{"formula": "Rb2CaMgF6", "sg": "Fm-3m", "xc": "DFT-r2SCAN", "softest optical mode frequency at q = 0 (negative if unstable) [cm⁻¹]": 86.06, "relative permittivity ε_r (electronic contribution, averaged over directions)": 2.121, "isotropically averaged refractive index n(λ → ∞)": 1.456, "Δn (n_e − n_o)": 0.000}
{"formula": "Na₃TeO₃F₃", "sg": "R3", "xc": "DFT-r2SCAN", "softest optical mode frequency at q = 0 (negative if unstable) [cm⁻¹]": 132.8, "relative permittivity ε_r (electronic contribution, averaged over directions)": 2.359, "isotropically averaged refractive index n(λ → ∞)": 1.536, "Δn (n_e − n_o)": -0.019}
{"formula": "TiSiO₄", "sg": "I4̄m2", "xc": "DFT-r2SCAN", "softest optical mode frequency at q = 0 (negative if unstable) [cm⁻¹]": 255.7, "relative permittivity ε_r (electronic contribution, averaged over directions)": 4.591, "isotropically averaged refractive index n(λ → ∞)": 2.143, "Δn (n_e − n_o)": 0.069}
{"formula": "Cs2KRbPt2C4", "sg": "Cm", "xc": "DFT-PBEsol", "softest optical mode frequency at q = 0 (negative if unstable) [cm⁻¹]": 32.43}
{"formula": "Tl₃TaTe₄", "sg": "I4̄3m", "xc": "DFT (LDA)", "softest optical mode frequency at q = 0 (negative if unstable) [cm⁻¹]": 22.37}
{"formula": "Ga8PAs6Sb", "sg": "R3m", "xc": "DFT-PBEsol", "softest optical mode frequency at q = 0 (negative if unstable) [cm⁻¹]": 29.30, "average lattice thermal conductivity at 300 K [W/(m K)]": 18.67, "lattice thermal conductivity perpendicular to the c axis at 300 K [W/(m K)]": 21.14, "lattice contribution to the c-axis thermal conductivity at 300 K [W/(m K)]": 13.73, "directionally averaged lattice thermal conductivity at 300 K without isotope scattering [W/(m K)]": 19.00}
{"formula": "Cu₁₀InSn", "sg": "C2/m", "case": "-2.4% equibiaxial strain in (010), other strain components zero", "xc": "DFT-r2SCAN", "softest optical mode frequency at q = 0 (negative if unstable) [cm⁻¹]": 48.15}
{"formula": "Ca₆ZrS₈", "sg": "Fm3̄m", "xc": "DFT-PBEsol", "softest optical mode frequency at q = 0 (negative if unstable) [cm⁻¹]": 103.7, "relative permittivity ε_r (electronic contribution, averaged over directions)": 5.413, "average lattice thermal conductivity at 300 K [W/(m K)]": 6.180, "directionally averaged lattice thermal conductivity at 300 K without isotope scattering [W/(m K)]": 6.297, "isotropically averaged refractive index n(λ → ∞)": 2.327, "Δn (n_e − n_o)": 0.000}